Computed values

HSE06 predicts that N on O's site next to S on O's site in wurtzite ZnO (P63mc) (charge +2, spin 1/2, about C1 symmetry, nucleus: Zn with 3 O at 1.95 to 1.97 Å and 1 N at 2.05 Å, 2.05 Å from the atom with the most spin) has a quadrupole coupling eQVzz/h of ⁶⁷Zn of 15.0 MHz, a field-gradient asymmetry η of 0.52, a net spin on the atom (in its Voronoi cell) of 0.005 electrons, a net s spin on the atom (in its PAW sphere) of -0.002 electrons, a net p spin on the atom (in its PAW sphere) of -0.002 electrons and a net d spin on the atom (in its PAW sphere) of 0.008 electrons.
DD-PBE0 on HSE06 geometries gives a zinc atom occupying a gallium lattice site paired with a phosphorus-site vacancy in GaP (charge +1, spin 1/2, about C3v symmetry, nucleus: Zn with 3 P at 2.30 Å, part of the defect, 4.32 Å from the atom with the most spin) (remark: this charge is never the stable one) a quadrupole coupling eQVzz/h of ⁶⁷Zn of 59.3 MHz and a net spin on the atom (in its Voronoi cell) of 0.049 electrons.